Computed values

With optB88-vdW on rev-vdW-DF2 geometries, we obtain for an ordered monolayer of the carboxylic acid C12H24O3 (R-COOH → RCOO* + H*, R = 11-hydroxyundecyl, H* on a surface anion) on bare (10-10) surface of AlN (remark: not checked against measurements; a small difference, which magnifies errors) a reaction energy per added molecule (on going from 2.59 to 3.24 per nm², negative if favourable) of -6.1 eV and a reaction energy per added molecule (on going from 3.24 to 4.32 per nm², negative if favourable) of -4.2 eV. Calculations on an ordered monolayer of the alkyne C10H18 (R-C≡CH → RCC* + ½ H2, R = octyl) on (111) face of bare nickel with rev-vdW-DF2 (remark: not checked against measurements; a small difference, which magnifies errors) yield a reaction energy per added molecule (on going from 3.85 to 4.81 per nm², negative if favourable) of -2.4 eV and a reaction energy per added molecule (on going from 4.81 to 5.50 per nm², negative if favourable) of -2.0 eV. With r2SCAN+rVV10 on rev-vdW-DF2 geometries, we obtain for an ordered monolayer of the phosphonic acid C18H39O3P (R-PO(OH)2 → RPO3H* + H*, R = octadecyl, H* on a surface anion) on pristine (110) surface of rutile GeO2 (remark: not checked against measurements; sensitive to the slab's thickness; a small difference, which magnifies errors; at one density or more, not every molecule is bonded to the surface; at one density or more, protons moved, so the layer isn't quite the equation's product) a reaction energy per added molecule (on going from 3.74 to 4.20 per nm², negative if favourable) of -2.2 eV. Calculations on an ordered monolayer of the phosphonic acid C12H27O3P (R-PO(OH)2 → RPO3H* + ½ H2, R = dodecyl) on bare Co(0001) with rev-vdW-DF2 (remark: not checked against measurements; a small difference, which magnifies errors) yield a reaction energy per added molecule (on going from 3.81 to 4.76 per nm², negative if favourable) of -3.0 eV. Calculations on an ordered monolayer of the thiol C10H5F17S (R-SH → RS* + H*, R = 1H,1H,2H,2H-perfluorodecyl, H* on a surface anion) on bare rutile SnO2(110) with r2SCAN+rVV10 on rev-vdW-DF2 geometries (remark: not checked against measurements; sensitive to the slab's thickness; a small difference, which magnifies errors) yield a reaction energy per added molecule (on going from 1.86 to 2.33 per nm², negative if favourable) of -2.4 eV and a reaction energy per added molecule (on going from 2.33 to 3.11 per nm², negative if favourable) of -2.7 eV. Calculations on an ordered monolayer of the amine C10H6F17N (R-NH2 → RNH2*, R = 1H,1H,2H,2H-perfluorodecyl) on pristine (110) surface of rutile TiO2 with rev-vdW-DF2 (remark: not checked against measurements; sensitive to the slab's thickness; a small difference, which magnifies errors) yield a reaction energy per added molecule (on going from 2.09 to 2.61 per nm², negative if favourable) of -2.0 eV and a reaction energy per added molecule (on going from 2.61 to 3.49 per nm², negative if favourable) of -1.2 eV. With optB88-vdW on rev-vdW-DF2 geometries, we obtain for an ordered monolayer of the phosphonic acid C6H7O3P (R-PO(OH)2 → RPO3* + H2, R = phenyl) on (111) face of bare platinum (remark: not checked against measurements; a small difference, which magnifies errors) a reaction energy per added molecule (on going from 3.75 to 4.28 per nm², negative if favourable) of -1.0 eV and a reaction energy per added molecule (on going from 4.28 to 5.00 per nm², negative if favourable) of -0.6 eV. With r2SCAN+rVV10 on rev-vdW-DF2 geometries, we obtain for an ordered monolayer of the phosphonic acid C18H39O3P (R-PO(OH)2 → RPO3* + H2, R = octadecyl) on bare Ta(110) (remark: not checked against measurements; a small difference, which magnifies errors) a reaction energy per added molecule (on going from 3.72 to 4.35 per nm², negative if favourable) of -2.8 eV and a reaction energy per added molecule (on going from 4.35 to 5.21 per nm², negative if favourable) of -5.0 eV. Calculations on an ordered monolayer of the thiol C4H10S (R-SH → RS* + ½ H2, R = butyl) on (111) face of bare aluminum with r2SCAN+rVV10 on rev-vdW-DF2 geometries (remark: not checked against measurements; a thicker slab binds a little more weakly; a small difference, which magnifies errors) yield a reaction energy per added molecule (on going from 3.63 to 4.15 per nm², negative if favourable) of -0.9 eV and a reaction energy per added molecule (on going from 4.15 to 4.84 per nm², negative if favourable) of -1.2 eV.